Calculated properties

According to HSE06 + transition-state theory with r²SCAN prefactors, oxygen vacancy in amorphous In–Ga–Zn–O (In:Ga:Zn = 10:1:1) (177-atom supercell, sample 5) (remark: a learned potential made the glass; not checked against measurements) has a diffusion activation energy of the defect (charge state +2, 100–400 °C) of 1.16 eV and a log10 of the pre-exponential factor of the diffusion coefficient in cm²/s, q = +2, from 100 to 400 °C of -3.1.
According to HISS + transition-state theory with r²SCAN prefactors, oxygen vacancy (V_O) in low-density amorphous InGaZnO₄ (ρ = 5.24 g/cm³) (sample mean) (remark: a learned potential made the glass; not checked against measurements) has a diffusion activation energy of the defect (charge state +2, 100–400 °C) of 1.84 eV.